DFT results

When PdCs2TeO6 (P-3m1) is calculated with HSE12s, the computed direct gap Eg,dir is 4.334 eV.

When B on the Cu site in stannite Cu2ZnGeTe4 (1/8 substitution) is calculated with BEEF-vdW, the computed highest occupied to lowest unoccupied eigenvalue gap is 0.000 eV.

We ran DFT (PBEsol) on W substituting for Nb in NbGaF6 (P312) (1 in 6) (remark: doubtful) and found that its largest on-site spin moment is 0.514 μB.

We ran rev-vdW-DF2 on anticotunnite Mg2Si and found that its density of states within about 0.4 eV of the Fermi energy is 0.218 states/eV per atom.

We ran mBJ on W_Sn in pyrite-type SnO2 (Pa-3) (1 of 8 replaced) (remark: doubtful: the moment doesn't fit the electron count, so bands are partly filled on this k-mesh) and found that its total spin moment per cell is 1.584 μB and its largest on-site spin moment is 1.312 μB.

When an atomically thin sheet of UB2O6 is calculated with r2SCAN meta-GGA, the computed largest eigenvalue gap in the neighborhood of the Fermi level is 2.886 eV and the computed highest occupied to lowest unoccupied eigenvalue gap is 2.886 eV.

We ran r2SCAN meta-GGA on V_Tl (q = 0) (site 1 of 2) in Tl3NaBr4 (Cmmm) (32-site supercell) and found that its computed largest eigenvalue gap in the neighborhood of the Fermi level is 2.510 eV and its computed highest occupied to lowest unoccupied eigenvalue gap is 0.000 eV.

When InNi2Zr2 (Cmmm) is calculated with MVS, the density of states within about 0.2 eV of the Fermi energy is 0.658 states/eV per atom.